DFT results

* Mg3IrCu2 [P-3m1], (10-10) surface, 3.8 Å film: HSE06 (remark: doubtful: it includes the strain energy of another functional's geometry) surface energy 1.15 J/m2
* FeScSi, (100)-cut slab, thickness ≈ 10 Å, indices referred to the ordered cell: r2SCAN (remark: doubtful) work function 3.93 eV
* AlGaSc₂N₄ [C2/m, #12]: HSE06 volume 10.0 Å³/atom
* ZrCaAs₂O₈ [C2/m, #12]: r2SCAN bulk modulus 60 GPa